Compound & Space group & Method & Result \\
\hline
C9H7FO2S & P-1 & r2SCAN+rVV10 & average net Bader charge per C atom 0.01 e; average net Bader charge per H atom 0.11 e \\
Cs2TlRuCl6 & Fm-3m & r2SCAN+rVV10 & average net Bader charge per Cs atom 0.88 e; average net Bader charge per Tl atom 0.78 e; average net Bader charge per Ru atom 1.21 e; average net Bader charge per Cl atom -0.63 e \\
Cs2RhCl6 & Fm-3m & r2SCAN+rVV10 & average net Bader charge per Cs atom 0.87 e; average net Bader charge per Rh atom 1.18 e; average net Bader charge per Cl atom -0.49 e \\
C10H10OS & P-1 & r2SCAN+rVV10 & average net Bader charge per C atom 0.05 e; average net Bader charge per H atom 0.06 e \\
C30H44P2PtS2 & P-1 & r2SCAN+rVV10 & average net Bader charge per C atom -0.17 e; average net Bader charge per H atom 0.02 e \\
Hg2IrF8 & C2/m & r2SCAN & average net Bader charge per Hg atom 1.40 e; average net Bader charge per Ir atom 2.19 e; average net Bader charge per F atom -0.63 e \\
Na3LaNp2Te6 & C2/m & r2SCAN+rVV10 & average net Bader charge per Na atom 0.86 e; average net Bader charge per La atom 1.74 e; average net Bader charge per Np atom 1.68 e; average net Bader charge per Te atom -1.28 e \\
C26H30Co2N16O6 & P-1 & r2SCAN+rVV10 & average net Bader charge per Co atom 1.39 e; average net Bader charge per C atom 0.39 e; average net Bader charge per O atom -1.25 e; average net Bader charge per N atom -0.51 e; average net Bader charge per H atom 0.09 e \\
URuSi & Pnma & r2SCAN & average net Bader charge per U atom 1.25 e; average net Bader charge per Ru atom -1.05 e; average net Bader charge per Si atom -0.21 e \\
Cs2RbPdO2 & Pnnm & r2SCAN+rVV10 & average net Bader charge per Cs atom 0.75 e; average net Bader charge per Rb atom 0.81 e; average net Bader charge per Pd atom 0.08 e; average net Bader charge per O atom -1.19 e \\
MnCoRh4Ga2 & P4/mmm & r2SCAN & average net Bader charge per Mn atom 0.86 e; average net Bader charge per Co atom 0.50 e; average net Bader charge per Rh atom -0.63 e; average net Bader charge per Ga atom 0.57 e \\
Ba4MgZn & P4/mmm & r2SCAN & average net Bader charge per Ba atom 0.70 e; average net Bader charge per Mg atom -1.27 e; average net Bader charge per Zn atom -1.51 e \\